Computed values

At the r2SCAN+rVV10 level, GaLaP (C2/m) shows a 3p-projected electron count per P site in the occupied bands of 3.7 and an occupied P 3p band centre relative to EF of -2.81 eV. At the r2SCAN+rVV10 level, InLaBa2Se4 (P2/m) shows a La–Se nearest-neighbor distance of 3.01 Å, a Ba–Se nearest-neighbor distance of 3.20 Å and an In–Se nearest-neighbor distance of 3.20 Å. In the lab, MgAl2O4 (Fd-3m) shows a Debye temperature of 860 K. In the lab, MgAl2O4 (spinel, Fd-3m) shows a longitudinal speed of sound of 9730 m/s (polycrystal) and a transverse speed of sound of 5.66 km/s. According to r2SCAN, MgAl2O4 (P3m1) has a ratio of bulk modulus to shear modulus of 1.83, a longitudinal wave speed cL of 9.81 km/s, a S-wave velocity VS of 5.52 km/s, an average sound velocity of 6.14 km/s, a Debye temperature (ΘD) of 865 K and a κph,min of 2.6 W/(m·K). According to r2SCAN+U, HgCr2O4 (Fd-3m) has an average net Bader charge per Hg atom of 1.03 e, an average net Bader charge per Cr atom of 1.86 e and an average net Bader charge per O atom of -1.19 e. According to r2SCAN, Ba6Y2Ga4O15 (P2/c) has a Ga–O nearest-neighbor distance of 1.81 Å, an Y–O nearest-neighbor distance of 2.21 Å and a Ba–O nearest-neighbor distance of 2.51 Å. According to r2SCAN+SOC, portlandite (calcium hydroxide) has a VB spin splitting of 0.00 meV, a VB spin-splitting coefficient α of 0.00 eV Å, a magnitude of the conduction-band spin splitting of 0.00 meV and a conduction-band spin-splitting coefficient α of 0.00 eV Å. At the r2SCAN level, SnGaRu2 (P4/mmm) shows an ε2^inter(3 eV) of 11 and an ε2^inter(5 eV) of 6.4. At the r2SCAN+rVV10 level, K2Cu2HgCl6 (C2/m) shows a Cu quadrupolar coupling magnitude of 58.8 MHz and a frequency of the uppermost Cu NQR line of 29.4 MHz. According to r2SCAN, Zr2V3Ge4 (Pnma) has a shear modulus μ of 99.0 GPa, a Young's modulus of elasticity of 239 GPa, a Poisson's ratio ν of 0.21, a crystal density of 7.25 g/cc, a bulk modulus under hydrostatic loading of 136 GPa and a universal anisotropy factor AU of 0.04. At the r2SCAN level, Sc4AuC2Bi (P-6m2) shows a ρλ along the worst axis of 163 ×10⁻¹⁶ Ω m² and a transport spin polarization of 5 %. According to r2SCAN, AgBa4P (P4/mmm) has a volume-normalised absorption cross-section of a small spherical particle in water over 400–700 nm of 14 μm²/μm³ and a volume-normalised absorption cross-section of a small spherical particle in water over 700–1350 nm of 19 μm²/μm³. At the HSE06 level, PaSr2K3S6 (C2/m) shows a calculated smallest valence-to-conduction band separation at the same k-point of 3.45 eV, a bandgap calculated with spin–orbit coupling (SOC) of 3.35 eV and a calculated SOC-corrected minimum direct gap of 3.35 eV.